DFT results

Crystal; Space group; System; Functional; Remark; Result
monoclinic HfO2; P21/c; vacancy of O next to a vacancy of O, on the O site with 3 Hf neighbours at a mean 2.08 Å and the O site with 3 Hf neighbours at a mean 2.08 Å, net spin 1 μB at charge +3 and 0 μB at charge +2; r2SCAN + one-dimensional multiphonon theory with HSE06 coupling; "the pair isn't bound at some charges; from an extrapolated curve; other routes probably dominate; such values missed their lab check badly, and real capture can be far faster"; direct multiphonon capture cross-section at 300 K (electron capture at charge +3) 3.3e-17 cm²
β-Ga2O3; C2/m; nearest-neighbor Ca_{Ga}–Fe_{Ga} pair, in its lowest form at each charge; r²SCAN; "the supercell may bias an open shell's anisotropy; not checked against measurements"; "lowest principal value of the elastic dipole (positive if it expands the crystal) (charge 0) 9.0 eV; middle principal value of the elastic dipole (positive if it expands the crystal) (charge 0) 13.3 eV; highest principal value of the elastic dipole (positive if it expands the crystal) (charge 0) 14.4 eV"
zinc-blende AlAs; F-43m; Si on Al's site next to Te on As's site, charge 0, C3v symmetry, atom: the defect's Si, with 3 As and 3 Al as neighbours; r²SCAN; -; "on-site force constant (stiffest axis, with all other atoms held) 10.6 eV/Å²; on-site force constant (middle axis, with all other atoms held) 10.6 eV/Å²; on-site force constant (softest axis, with all other atoms held) 5.58 eV/Å²"
transfer of one hydrogen atom from CH3CH(CH3)OH* to the surface, leaving CH3CH(CH2)OH*, on Ru(0001) initially covered with 1.9 Cp rings/nm²; -; 1.59 nm² cell; RPBE//rev-vdW-DF2; the clean surface's cell may differ in width; energy of the transition state less that on the clean surface, both relative to the gas 0.50 eV
alpha-Al2O3; R-3c; Ca on Al's site next to La on Al's site, charge -1; r²SCAN; such values missed their lab check; "initial-state O 1s binding-energy shift from the perfect crystal (one atom 1.4 Å from the defect's centre) -1.36 eV; initial-state O 1s binding-energy shift from the perfect crystal (one atom 1.9 Å from the defect's centre) -0.67 eV; initial-state O 1s binding-energy shift from the perfect crystal (one atom 2.1 Å from the defect's centre) -0.71 eV; initial-state O 1s binding-energy shift from the perfect crystal (one atom 2.5 Å from the defect's centre) 0.00 eV; initial-state O 1s binding-energy shift from the perfect crystal (one atom 2.7 Å from the defect's centre) -0.75 eV; initial-state O 1s binding-energy shift from the perfect crystal (one atom 2.8 Å from the defect's centre) -1.14 eV"
reaction Pt(Cp)* + O* → Pt(cyclo[CCHCHCHCH])* + OH* on Pt(111); -; -; rev-vdW-DF2; this method missed its lab check; activation barrier from the separately adsorbed reactants 1.14 eV
p(2×2) asymmetric-dimer phase of clean Si0.5Ge0.5(100); -; "surface Si atom (bonded to Si and 2 Ge, and to F of the adsorbate; 0.4 Å below the adsorbate-free surface's top heavy atom; one of 2 alike) beside reacted XeF2 (split into Xe (with no bond to the surface) and 2 × F (on Si)), coverage 0.82 per nm²"; r2SCAN ΔSCF on r2SCAN+rVV10 geometries; "its lab check passed, but had no case like this; one random arrangement of the alloy; other products may be lower"; "core-level Si 2p3/2 binding energy (from the vacuum level of the adsorbate-free surface, calibrated to one measured line) 104.98 eV; core-level Si 2p3/2 binding-energy shift (relative to the substrate's own line) 0.77 eV; initial-state part of the Si 2p3/2 shift (relative to the substrate's own line) 0.45 eV; final-state (screening) part of the Si 2p3/2 shift (relative to the substrate's own line) 0.32 eV"
a-In-Ga-O (cation ratio In:Ga = 2:1); -; "O atom (bonded to 3 In and 1 Ga; 3.86 Å from the defect) at an O vacancy (charge 0; the missing O was bonded to 2 In and 1 Ga; nearest metals In at 1.7 Å, Ga at 1.9 Å, In at 2.4 Å, In at 3.4 Å and In at 3.4 Å)"; r²SCAN; "such values missed their lab check; a learned potential made the glass; it may ionize in a larger cell"; "quadrupole coupling C_Q of ¹⁷O -2.06 MHz; field-gradient asymmetry η 0.19"